a dielectric-dependent hybrid + spin-orbit coupling gives the interface of β-(AlxGa1−x)2O3 (x = 0.625) with β-AlxIn1−xGaO3 (x = 0.75) on a (010) β-Al0.75In0.25GaO3 substrate a conduction band offset of the second layer with respect to the first layer of -0.753 eV, a theoretical band gap E_g of the first layer of 6.400 eV and a theoretical band gap E_g of the second layer of 5.548 eV.
HSE06 + spin-orbit coupling predicts that the interface of InxAl1−xAs (x = 0.1875) with In0.3125Ga0.6875As0.5625P0.4375 on a (001) GaAs substrate has a conduction band offset of the second layer with respect to the first layer of -0.186 eV, a valence band offset of the first layer with respect to the second layer of -0.277 eV, a theoretical band gap E_g of the first layer of 1.848 eV and a theoretical band gap E_g of the second layer of 1.385 eV.
a dielectric-dependent hybrid + spin-orbit coupling predicts that the interface of KTaxNb1−xO3 (x = 0.5) with LaScO3 on a (001) LaScO3 substrate (remark: this method failed a lab check: barrier for electrons) has a conduction band offset of the second layer with respect to the first layer of 2.845 eV.
HSE06 + spin-orbit coupling predicts that the interface of AlxGa1−xP (x = 0.1875) with AlxGa1−xP (x = 0.5) on a (001) GaP substrate has a conduction band offset of the second layer with respect to the first layer of -0.196 eV, a valence band offset of the first layer with respect to the second layer of 0.176 eV, a theoretical band gap E_g of the first layer of 2.233 eV and a theoretical band gap E_g of the second layer of 2.213 eV.
HSE06 + spin-orbit coupling predicts that the interface of AlxGa1−xN (x = 0.625) with AlN on a (0001) Al0.625Ga0.375N substrate has a conduction band offset of the second layer with respect to the first layer of 0.625 eV, a theoretical band gap E_g of the first layer of 4.606 eV and a theoretical band gap E_g of the second layer of 5.426 eV.
a dielectric-dependent hybrid + spin-orbit coupling predicts that the interface of NaTaxSb1−xO3 (x = 0.75) with Sr0.5Pb0.5Ti0.75Ge0.25O3 on a (001) NaTa0.75Sb0.25O3 substrate (remark: this method failed a lab check: barrier for electrons) has a conduction band offset of the second layer with respect to the first layer of -0.535 eV.
HSE06 + spin-orbit coupling predicts that the interface of InxGa1−xAs (x = 0.625) with AlAs1−xSbx (x = 0.3125) on a (001) InP substrate has a conduction band offset of the second layer with respect to the first layer of 0.858 eV, a valence band offset of the first layer with respect to the second layer of 0.129 eV, a theoretical band gap E_g of the first layer of 0.536 eV and a theoretical band gap E_g of the second layer of 1.523 eV.
HSE06 + spin-orbit coupling gives the interface of InP with In0.4375Al0.0625Ga0.5P0.625Sb0.375 on a (001) InP substrate a conduction band offset of the second layer with respect to the first layer of 0.272 eV, a valence band offset of the first layer with respect to the second layer of -0.561 eV, a theoretical band gap E_g of the first layer of 1.384 eV and a theoretical band gap E_g of the second layer of 1.096 eV.
a dielectric-dependent hybrid + spin-orbit coupling gives K0.5Ag0.5Ta0.5Nb0.5O3/YScO3 on SrTiO3(001) (remark: this method failed a lab check: barrier for electrons) a conduction band offset of the second layer with respect to the first layer of 3.335 eV.
HSE06 + spin-orbit coupling predicts that the interface of In0.5Al0.5As0.4375Sb0.5625 with GaSb on a (001) GaSb substrate has a conduction band offset of the second layer with respect to the first layer of 0.018 eV, a valence band offset of the first layer with respect to the second layer of -0.431 eV, a theoretical band gap E_g of the first layer of 1.003 eV and a theoretical band gap E_g of the second layer of 0.589 eV.
HSE06 + spin-orbit coupling predicts that the interface of HgxCd1−xSe (x = 0.375) with HgxCd1−xSe (x = 0.0625) on a (001) GaSb substrate has a conduction band offset of the second layer with respect to the first layer of 0.370 eV, a valence band offset of the first layer with respect to the second layer of 0.186 eV, a theoretical band gap E_g of the first layer of 0.705 eV and a theoretical band gap E_g of the second layer of 1.260 eV.
HSE06 + spin-orbit coupling gives the interface of InxAl1−xP (x = 0.75) with GaAs on a (001) GaAs substrate a conduction band offset of the second layer with respect to the first layer of -0.201 eV, a valence band offset of the first layer with respect to the second layer of -0.497 eV, a theoretical band gap E_g of the first layer of 2.002 eV and a theoretical band gap E_g of the second layer of 1.304 eV.
HSE06 + spin-orbit coupling predicts that the interface of CdTe with HgxCd1−xTe (x = 0.3125) on a (001) CdTe substrate has a conduction band offset of the second layer with respect to the first layer of -0.400 eV, a valence band offset of the first layer with respect to the second layer of -0.170 eV, a theoretical band gap E_g of the first layer of 1.266 eV and a theoretical band gap E_g of the second layer of 0.696 eV.
HSE06 + spin-orbit coupling predicts that the interface of AlxGa1−xAs (x = 0.375) with In0.1875Al0.1875Ga0.625As on a (001) GaAs substrate has a conduction band offset of the second layer with respect to the first layer of -0.296 eV, a valence band offset of the first layer with respect to the second layer of -0.181 eV, a theoretical band gap E_g of the first layer of 1.812 eV and a theoretical band gap E_g of the second layer of 1.336 eV.
HSE06 + spin-orbit coupling gives the interface of InAs1−xSbx (x = 0.4375) with AlSb on a (001) InP0.5Sb0.5 substrate (remark: a layer has next to no gap) a conduction band offset of the second layer with respect to the first layer of 1.231 eV, a valence band offset of the first layer with respect to the second layer of 0.204 eV, a theoretical band gap E_g of the first layer of 0.034 eV and a theoretical band gap E_g of the second layer of 1.470 eV.
HSE06 + spin-orbit coupling predicts that AlN/In0.0625Al0.0625Ga0.875N on Al0.0625Ga0.9375N(0001) has a conduction band offset of the second layer with respect to the first layer of -1.482 eV, a theoretical band gap E_g of the first layer of 5.115 eV and a theoretical band gap E_g of the second layer of 3.055 eV.